Computed values

Crystal  Symmetry  System  Functional  Remark  Result
oxygen vacancy near the interface of (1-100)-oriented GaN with SiO2  -  z = 5.4 Å into a-SiO2 (z = 0 at interface 2), bonding neighbors: 2 Si  HSE06  one site in one model; a metastable level; this method missed its lab check  E_t − E_v (+1/0), a-SiO2 1.36 eV; trap depth below the conduction band of amorphous SiO2, +1/0 transition 6.12 eV
cubic AlRu  Pm-3m, no. 221  fully relaxed (110)[001] shear deformation  r2SCAN  run without spin, though a magnetic state lies lower at the highest stress  length of the most stretched Ru–Al bond at 17.5% shear strain 2.863 Å
gas-phase electron-impact dissociative ionization AsH2Cl + e⁻ → Cl⁺ + AsH2 + 2e⁻  -  -  r²SCAN-D4//ωB97X-D3(BJ)  not checked against measurements  thermodynamic threshold (T = 0 K) 16.14 eV
Al,Gd-codoped m-ZrO2 (P21/c), 6.25% Al and 6.25% Gd per cation site, compensating V_O on 3.12% of O sites  -  zero stress, one Zr28Al2Gd2O62 special quasirandom structure (SQS)  r2SCAN  not checked against measurements  average high-frequency dielectric constant ε_∞ 4.66
aqueous Si(OH)3-H + F⁻ reaction (Si–H scission)  -  3 added explicit waters, c(etchant) = 1 mol/L, along the associative path  ωB97M-V/SMD//B3LYP-D4  this method missed its lab check  gas-phase electronic energy term in the Gibbs free energy barrier ΔG‡ at 25 °C -61.5 kJ/mol; continuum solvation correction ΔΔG_solv to the free-energy barrier at 25 °C 70.7 kJ/mol; zero-point component ΔE_ZPE of the Gibbs activation energy at 25 °C 6.3 kJ/mol; ΔH‡_thermal (25 °C, excl. ZPE) -6.0 kJ/mol; −TΔS‡ at 25 °C 64.4 kJ/mol
the gas-phase reaction Sc(vinyl)Cl2 → ScCl2 + vinyl  -  -  ωB97M(2)//PBE0-D3(BJ)  not checked against measurements  bond dissociation enthalpy (BDE) at 298 K 343.2 kJ/mol
gas-phase dissociation Nb(NtBu)H2⁺ (rearranged) → NbH2⁺ (rearranged) + NtBu  -  -  ωB97M-V//ωB97X-D3(BJ)  not checked against measurements; unsure, as CCSD(T) disagrees; a ground state's spin is unsure  D(0 K) 5.68 eV
zinc-blende InP  -  molybdenum dopant on an indium site, best-case growth conditions for incorporation, μ_Mo = -0.74 eV and μ_In = 0 eV with the elemental standard states as zero  r²SCAN+rVV10 with HSE06 band edges  the defect may not keep this charge in a larger cell; not checked against measurements  E_f(q = -2, E_F = E_VBM) 6.32 eV
gas-phase dissociative ionization e⁻ + Y(MeCp)2 → Y(MeCp)⁺ + MeCp + 2 e⁻  -  -  B2GP-PLYP-D3(BJ)//ωB97X-D3(BJ)  not checked against measurements  thermodynamic threshold (T = 0 K) 9.60 eV
amorphous In-Ga-Zn oxide (In:Ga:Zn = 5:1:3)  -  O atom (bonded to 3 In and 1 Zn at 1.97 to 2.28 Å), defect-free, quenched sample 4  LAK on r²SCAN geometries  such values missed their lab check; a learned potential made the glass  C_Q (e²qQ/h) of ¹⁷O 2.30 MHz
isolated neutral Ag–Cd atom pair  -  lowest electronic state found, classical scattering, repulsive part of the potential, vs. center-of-mass energy  scalar-relativistic r²SCAN  not checked against measurements  MTCS at 100 eV 5.37 Å²; MTCS at 300 eV 3.44 Å²; MTCS at 1000 eV 1.91 Å²; MTCS at 3000 eV 1.05 Å²
interstitial Cu in organosilicate glass (SiCOH) with a CH3/Si ratio of 2/3  -  energetically preferred site of each cell, arithmetic mean over cells  r2SCAN  not checked against measurements; the glass is a bond-switching model  (-1/+1) thermodynamic transition level above the valence band edge 4.09 eV
polar Pca2₁ HfO2 containing Be on 3.12% of cation sites together with compensating O-site vacancies on 1.56% of O sites  -  coherently strained (001) film, -2% biaxial, disorder represented by one Hf31BeO63 quasirandom cell, single ferroelectric domain, 1-axis long, 3-axis parallel to the fluorite-referenced polarization  LDA  not checked against measurements  C11 451 GPa; C22 397 GPa; C33 410 GPa; C23 145 GPa; C13 156 GPa; C12 209 GPa
initially bare amorphous Al2O3, after adsorbing 2.7 HCl per nm²  -  removal of one surface atom as AlCl3(g), 1.11 nm² cell  rev-vdW-DF2//r²SCAN+rVV10  not checked against measurements; a rebuilt layer, which a real surface needn't reach; an upper bound; one patch of a glass that a learned potential made  removal energy at the easiest site found, with any ligands taken from the surface 6.90 eV
RP-type layered perovskite Ca2HfO4  -  (001)-oriented film, 0% in-plane biaxial strain, Pbca phase, ideal RP cell axes, a ≤ b  LDA  not checked against measurements  lattice parameter a 3.982 Å; lattice parameter b 3.982 Å; c-axis lattice constant 11.640 Å; V/Z 92.28 Å³; mean octahedron–anion–octahedron bond angle 147.1 °
gas-phase reaction AlCl → Al + Cl  -  -  a collision-limit estimate on r²SCAN-D4//PBE0-D3(BJ)  not checked against measurements  upper bound on log10(k∞/s⁻¹) at 200 °C -40.0; upper bound on log10(k∞/s⁻¹) at 300 °C -30.4; upper bound on log10(k∞/s⁻¹) at 400 °C -23.6
gas-phase ion-pair formation e⁻ + Mg(NH2)(NEtMe) → Mg(NEtMe)⁺ (rearranged) + NH2⁻ + e⁻  -  -  PBE0-D3(BJ)//ωB97X-D3(BJ)  not checked against measurements  thermodynamic threshold (T = 0 K) 9.55 eV
isolated neutral He–Hg atom pair  -  lowest-energy state found, with respect to the isolated atoms  scalar-relativistic Hartree-Fock  not checked against measurements  two-body interaction energy at 1.4 Å separation 6.259 eV; two-body interaction energy at 1.5 Å separation 4.574 eV; two-body interaction energy at 1.6 Å separation 3.393 eV; two-body interaction energy at 1.8 Å separation 1.926 eV; two-body interaction energy at 2 Å separation 1.119 eV; two-body interaction energy at 2.2 Å separation 0.656 eV
adlayer of acac on Si-terminated NiSi2(111)  -  1.15 nm² cell, acac: acetylacetonate  r²SCAN+rVV10//rev-vdW-DF2  not checked against measurements; the surface itself rearranges; a forced packing, past saturation  average formation energy per adsorbate at a coverage of 6.1 nm⁻², relative to gas-phase CH4, H2O and H2 5.92 eV
baddeleyite (O2Zr)  -  germanium dopant on a zirconium site, N↑ − N↓ equivalent to 0 μB at q = 0 and 1 μB at q = -1  HSE06 + one-dimensional multiphonon theory  one charge is never the lowest (negative U); from an extrapolated curve; near or past the s-wave limit, so it only shows fast capture; such values missed their lab check badly, and real capture can be far faster  electron capture cross-section σ_n at 300 K via direct multiphonon emission, defect charge q = 0 before capture 1.1e-14 cm²; electron capture cross-section σ_n at 150 K via direct multiphonon emission, defect charge q = 0 before capture 1.2e-14 cm²; electron capture cross-section σ_n at 450 K via direct multiphonon emission, defect charge q = 0 before capture 1e-14 cm²; electron capture coefficient C_n at 300 K by direct multiphonon capture, initial charge state 0 7.1e-08 cm³/s; activation energy of the electron capture cross-section near 300 K, charge state 0 0.00 eV
(Mg, Mo)-codoped w-AlN with Mg on 12.5% and Mo on 4.17% of cation sites  -  fully relaxed, one Al40Mg6Mo2N48 SQS, uniform switching through the layered hexagonal (P6_3/mmc) structure  PBEsol  not checked against measurements  energy barrier to polarisation reversal, ΔE_b 109.7 meV per formula unit; end-point energy difference of the switching path (final minus initial) at fixed dopant arrangement 2.9 meV per formula unit; P_sp (half the switching charge along c) 125.0 μC/cm2
MoSe2 monolayer on a polar CuBiP2Se6 monolayer  -  2×2 on 1×1 cells, the polar layer strained to fit  r²SCAN+rVV10  not checked against measurements  in-plane strain ε_xx = ε_yy of the CuBiP2Se6 layer 0.71 %; magnitude of the electrostatic potential step across a lone CuBiP2Se6 layer on this lattice 0.281 V; in-plane strain ε_xx = ε_yy of the MoSe2 layer 0.00 %
hexagonal Hf  P63/mmc, no. 194  O–vacancy complex, O at a site neighboring 5 Hf  r²SCAN+rVV10 on rescaled r²SCAN geometries  not checked against measurements; a site further from the vacancy may bind it more  vacancy trapping energy of interstitial oxygen neglecting zero-point energy (positive when trapping is favorable) 0.06 eV; zero-point-corrected vacancy binding energy E_bind of interstitial O (ZPE from r2SCAN, positive when binding is favorable) 0.06 eV
β-Si3N4  P63/m  C on Si's site next to a vacancy of N, charge +1, on the N site with 3 Si at 1.73 Å, atom: N with 1 C at 1.40 Å and 2 Si at 1.82 to 1.84 Å, 1.4 Å from the defect  HSE06 ΔSCF on r²SCAN geometries  such values missed their lab check  N 1s binding energy shift with respect to the corresponding site in the pristine bulk 1.86 eV; N 1s XPS chemical shift vs. the mean of all nitrogen sites in the defect-free crystal 1.96 eV
reaction HfCl(OH)2(g) + e⁻ → Hf(OH)2⁺(g) + Cl(g) + 2e⁻  -  -  CCSD(T)//ωB97X-D3(BJ)  not checked against measurements  thermodynamic threshold (T = 0 K) 11.71 eV
crystalline MgCl2  R-3m  etch reaction MgCl2(s) + 2 CH4(g) → Mg(CH3)2(g) + 2 HCl(g)  ωB97M-V//r²SCAN+rVV10  only r2SCAN+rVV10 has a lab check's verdict  ΔE_rxn per atom removed (overall reaction) 7.24 eV
vacant O site in amorphous In–Zn oxide (In:Zn = 1:2)  -  simulation cell of 156 atoms, sample ID 6, Fermi level at the conduction band bottom, energies vs. ½O2  HISS  a learned potential made the glass; not checked against measurements  formation energy at the most stable site in charge state +2 2.90 eV; formation energy at the most stable site in charge state 0 3.22 eV
aqueous Si-C bond scission in Si(OSiH3)3-CH3 (low-k OSG cluster model) by 2 HF  -  3 additional explicit water molecules, 1 M preassociated etchant, alternative associative pathway, not the lowest path found  ωB97M-V/SMD//B3LYP-D4  this method missed its lab check  activation free energy at 25 °C (largest rise from the reactants or any earlier minimum) 183.0 kJ/mol
Si dangling bond (backed by three N) with added O near the interface of SiO2 on Si3N4  -  within non-crystalline Si3N4, 2.0 Å from interface no. 1  HSE06  one site in one model; the site was built around H, so may be tight; a lower structure may be missing; the defect moves or rebonds away from this site; not checked against measurements  passivation reaction energy referenced to O2 molecules, with the Fermi level at mid-gap of amorphous Si3N4 (negative = exothermic) -3.96 eV; passivation reaction energy ΔE (reactant H2O, product H2, negative if exothermic), E_F at amorphous Si3N4 midgap -1.34 eV
a 2-atom W cluster on Ta(110)  -  lowest form found, unreacted with the surface  PBEsol  the same calculation in r2SCAN+rVV10 missed its lab check  binding energy per atom relative to isolated adatoms (positive = bound) 0.28 eV; detachment energy of one atom to an isolated adatom 0.57 eV; energy per atom relative to the bulk metal 1.62 eV; average energy per atom needed to remove all atoms of the cluster from the surface to vacuum as free atoms 7.52 eV
C2F5CH=CH2(g) dissociating to CH2CHCF2CF2(g) and F(g)  -  parent molecule: 3,3,4,4,4-pentafluoro-1-butene  B2GP-PLYP-D3(BJ)//ωB97X-D3(BJ)  not checked against measurements  energy required to break the bond at T = 0 K 5.26 eV
amorphous In-Ga-Zn oxide (In:Ga:Zn = 1:1:4)  -  O atom (bonded to 2 In, 1 Ga and 1 Zn at 1.88 to 2.36 Å), defect-free, quenched sample 4  r2SCAN  such values missed their lab check; a learned potential made the glass  C_Q (e²qQ/h) of ¹⁷O 1.77 MHz; EFG asymmetry parameter η 0.83